According to PBEsol, Sr replacing Y (Sr(Y)) in trigonal Y3AuAl3Ge2 (P31m) (1 of 9 replaced) has a ΔE_sub of 0.90 eV. At the r2SCAN level, Hg substituting for Ga in LaCu2Ga3 (P6/mmm) (1 in 18) shows a ΔE_sub of 0.62 eV. At the SOGGA level, Zr replacing La (Zr(La)) in orthorhombic LaAuS2 (Pbcm) (1 of 8 replaced) shows a ΔE_sub of 2.49 eV. According to PET-OMAD-S (machine-learned potential), Hf replacing Ta (Hf(Ta)) (site 3 of 4) in monoclinic ordered Ta0.8Nb0.2N (Cm) (1 of 12 replaced) has a ΔE_sub of -0.56 eV. According to optB88-vdW, substitutional Ta (Ta(W)) in wolfram (W) (1 of 32 replaced) (remark: doubtful: it includes the strain energy of another functional's geometry) has a ΔE_sub of -0.52 eV. At the HSE06 level, Pt replacing Pd (Pt(Pd)) in L12 Pd3Sn (1 of 24 replaced) shows a ΔE_sub of 0.10 eV. At the LDA level, Pb substituting for Ir in Ba2LuIrO6 (Fm-3m) (1 in 4) (remark: doubtful: it includes the strain energy of another functional's geometry) shows a ΔE_sub of 1.20 eV. At the r2SCAN level, Zn replacing Mg (Zn(Mg)) in tetragonal BaCaMgAu2 (I-4m2) (1 of 5 replaced) shows a ΔE_sub of 0.12 eV.